Calculated properties

Q: What does r2SCAN + SOC give for RbTlMoO4 [P21/m]?
A: The magnitude of the valence-band spin splitting is 0.00 meV, the linear spin-splitting coefficient for holes is 0.00 eV Å, the conduction-band spin splitting Δc is 0.00 meV and the spin-splitting strength α in the conduction band is 0.00 eV Å.

Task: estimate the r2SCAN + SOC result for Pb2Te3 [C2/c].
Answer: magnitude of the valence-band spin splitting 0.00 meV, linear spin-splitting coefficient for holes 0.00 eV Å, conduction-band spin splitting Δc 0.00 meV and spin-splitting strength α in the conduction band 0.00 eV Å

Q: What does r2SCAN + SOC give for Sr5Al10Si14O48 [P1]?
A: The magnitude of the valence-band spin splitting is 0.00 meV and the conduction-band spin splitting Δc is 0.00 meV.

Task: estimate the r2SCAN + SOC result for C18H12CuKN2O2 [P-1].
Answer: magnitude of the valence-band spin splitting 0.00 meV, linear spin-splitting coefficient for holes 0.00 eV Å, conduction-band spin splitting Δc 0.00 meV and spin-splitting strength α in the conduction band 0.00 eV Å

Task: estimate the r2SCAN + SOC result for Ag2BiSbS4 [Imma].
Answer: magnitude of the valence-band spin splitting 0.00 meV, linear spin-splitting coefficient for holes 0.00 eV Å, conduction-band spin splitting Δc 0.00 meV and spin-splitting strength α in the conduction band 0.00 eV Å

Task: estimate the r2SCAN + SOC result for C3H14N2O11S2U [P2/c].
Answer: magnitude of the valence-band spin splitting 0.00 meV, linear spin-splitting coefficient for holes 0.00 eV Å, conduction-band spin splitting Δc 0.00 meV and spin-splitting strength α in the conduction band 0.00 eV Å

Q: What does r2SCAN + SOC give for Cd3ZnO4 [Pmn21]?
A: The magnitude of the valence-band spin splitting is 1 meV, the linear spin-splitting coefficient for holes is 0.14 eV Å, the conduction-band spin splitting Δc is 0.00 meV and the spin-splitting strength α in the conduction band is 0.06 eV Å.

Q: What does r2SCAN + SOC give for niobium oxide dichloride (NbOCl2) [C2]?
A: The magnitude of the valence-band spin splitting is 2 meV and the conduction-band spin splitting Δc is 0.00 meV.

Q: What does r2SCAN + SOC give for Li2SrGeTe4 [I-42m]?
A: The magnitude of the valence-band spin splitting is 0.00 meV and the conduction-band spin splitting Δc is 0.00 meV.

Q: What does r2SCAN + SOC give for strontium metaniobate (SrNb2O6) [Pbam]?
A: The magnitude of the valence-band spin splitting is 0.00 meV, the linear spin-splitting coefficient for holes is 0.00 eV Å, the conduction-band spin splitting Δc is 0.00 meV and the spin-splitting strength α in the conduction band is 0.00 eV Å.

Q: What does r2SCAN + SOC give for rubidium indium molybdate (RbInMo2O8) [P-3m1]?
A: The magnitude of the valence-band spin splitting is 0.00 meV, the linear spin-splitting coefficient for holes is 0.00 eV Å, the conduction-band spin splitting Δc is 0.00 meV and the spin-splitting strength α in the conduction band is 0.00 eV Å.

Task: estimate the r2SCAN + SOC result for Na4PbSi2Se6 [C2].
Answer: magnitude of the valence-band spin splitting 32 meV and conduction-band spin splitting Δc 500 meV